Task: estimate the PBEsol result for PdAl (P213) (remark: not checked against measurements).
Answer: squared Drude plasma energy 16.3 eV²

Task: estimate the PBEsol result for Rh_1 on W(211).
Answer: distance to the nearest W atom (at the easiest hop's saddle) 2.52 Å, height above the clean surface's outermost atom (at the easiest hop's saddle) 1.27 Å, Bader charge (at the easiest hop's saddle) -0.58 e and magnitude of its Hirshfeld spin moment (at the easiest hop's saddle) 0.00 μB

Task: estimate the r²SCAN+rVV10 result for an O vacancy at the 180° domain wall on (100) in polar orthorhombic (Pca2₁) Hf0.5Zr0.5O2 (with the tetragonal pattern reversed and the polar layers in register, cations ordered in planes that alternate along c, charge 0, defect at (0.25, 0.75, 0.25) of the non-polar parent's cell, 3-fold O site, one defect per 51 Å² of wall) (remark: not checked against measurements; the two domains differ here, though by symmetry they shouldn't; the wall doesn't stay at some places; the wall slides freely from some places).
Answer: binding energy to the wall (positive if they attract) 0.257 eV

Q: What does rev-vdW-DF2 give for the H-transfer step from adsorbed CH2CHCHCO to the Ru(0001) surface, CH2CHCHCO* → CHCHCHCO* + H* (remark: not checked against measurements)?
A: The reaction energy (each species adsorbed separately) is -0.38 eV.